{"compound": "an isolated pair of neutral Pd and Ir atoms", "system": "lowest electronic state found, positive if the Ir end is positive", "method": "scalar-relativistic r²SCAN", "dipole moment at a separation of 0.4 Å [D]": -0.69, "dipole moment at a separation of 0.45 Å [D]": 0.45, "dipole moment at a separation of 0.5 Å [D]": -1.72, "dipole moment at a separation of 0.6 Å [D]": 0.82, "dipole moment at a separation of 0.7 Å [D]": -0.38, "dipole moment at a separation of 0.8 Å [D]": -0.08}
{"compound": "isolated system of one neutral potassium atom and one neutral barium atom", "system": "most stable electronic state found, plus sign indicates excess positive charge on the Ba side", "method": "scalar-relativistic r²SCAN", "dipole moment at a separation of 3.25 Å [D]": -2.27, "dipole moment at a separation of 3.5 Å [D]": -2.62, "dipole moment at a separation of 3.75 Å [D]": -1.07}
{"compound": "gaseous Rh(C2H4)2(acac)", "system": "acac: acetylacetonate", "method": "ωB97X-D3(BJ)", "dipole moment [D]": 1.29}
{"compound": "gaseous OsOF2", "system": "name: difluorooxoosmium", "method": "ωB97M-V without VV10//ωB97X-D3(BJ)", "dipole moment [D]": 0.88}
{"compound": "gaseous Re2(CO)10", "system": "from the crystal with space group C2/c, 2 formula units per primitive cell", "method": "rev-vdW-DF2", "dipole moment [D]": 0.00, "minimum harmonic wave number [cm⁻¹]": 39, "⟨Re–C⟩ [Å]": 1.987, "mean Re-Re bond length [Å]": 3.084}
{"compound": "gaseous MgCl(OEt)", "system": "name: chloro(ethoxo)magnesium", "method": "ωB97M-V without VV10//ωB97X-D3(BJ)", "dipole moment [D]": 1.76}
{"compound": "gaseous SiCl(OSiH3)2(OSiCl2(CH2CH2CH3))", "method": "ωB97X-D3(BJ)", "dipole moment [D]": 1.74}
{"compound": "gaseous Nb(SiH3)(CH3)2Cl2", "method": "ωB97X-D3(BJ)", "dipole moment [D]": 0.69}
{"compound": "an isolated pair of neutral Y and Ag atoms", "system": "lowest electronic state found, positive if the Ag end is positive", "method": "scalar-relativistic r²SCAN", "dipole moment at a separation of 0.7 Å [D]": -5.15, "dipole moment at a separation of 0.8 Å [D]": -5.14, "dipole moment at a separation of 0.9 Å [D]": -5.47, "dipole moment at a separation of 1 Å [D]": -5.93, "dipole moment at a separation of 1.1 Å [D]": -6.28, "dipole moment at a separation of 1.2 Å [D]": -6.42}
{"compound": "gaseous CoF(CO)3", "system": "name: tricarbonylfluorocobalt", "method": "ωB97M-V without VV10//ωB97X-D3(BJ)", "remark": "a ground state's spin is unsure", "dipole moment [D]": 3.98}
{"compound": "isolated system of one neutral hydrogen atom and one neutral bismuth atom", "system": "most stable electronic state found, plus sign indicates excess positive charge on the Bi side", "method": "scalar-relativistic r²SCAN", "dipole moment at a separation of 0.7 Å [D]": -0.89, "dipole moment at a separation of 0.8 Å [D]": -1.13, "dipole moment at a separation of 0.9 Å [D]": -1.21, "dipole moment at a separation of 1 Å [D]": -1.15, "dipole moment at a separation of 1.1 Å [D]": -1.00, "dipole moment at a separation of 1.2 Å [D]": -0.79}
{"compound": "gaseous GaCl2(iPr-amd)", "system": "iPr-amd: N,N'-diisopropylacetamidinato", "method": "PBE0-D3(BJ)", "dipole moment [D]": 6.35, "ε_HOMO [eV]": -6.73, "calculated ΔE_HOMO-LUMO [eV]": 6.20, "zero-point correction [kJ mol⁻¹]": 649.9, "standard entropy S° at 298 K [J/(mol K)]": 568, "strongest IR band position (harmonic) [cm⁻¹]": 1575}